First-principles data

Within r2SCAN, the Pt₂BaAs₂(001) surface [P4/mmm] is found to have a surface energy of 0.5 J m-2.
Within r2SCAN+rVV10, the (0001) surface of SrMo2N3 [P-6m2] (another cut) is found to have a surface energy of 3.2 J m-2.
Within PBE, the In₄Y₂LaBa(001) surface [P4/mmm] is found to have a surface energy of 0.6 J m-2.
Within r2SCAN, the InPd₂Ac(101) surface [Pnma] is found to have a surface energy of 0.9 J m-2.
Within r2SCAN+rVV10, the Ac₃AlBaTe₃(310) surface [Pm3̄m] is found to have a surface energy of 0.7 J m-2.
the Sn₂Ca₂Cs₅Cl₁₃(101) surface [I4mm] was studied in r2SCAN+rVV10, where its surface energy equals 0.2 J m-2.
Within r2SCAN, the (112) surface of Pd8P [P4/nmm] is found to have a surface energy of 1.6 J m-2.
the PdLaSi₃(112) surface [I4mm] was studied in r2SCAN, where its surface energy equals 1.1 J m-2.